Calculated properties

Within hybrid DFT (HSE06), monoclinic Pb4Te2BrCl3 [Cm] (remark: doubtful: it includes the strain energy of another functional's geometry) is found to have a ΔH_mix relative to Pb2TeBr2 (R-3m) and Pb2TeCl2 (R-3m) of 0.130 meV per atom.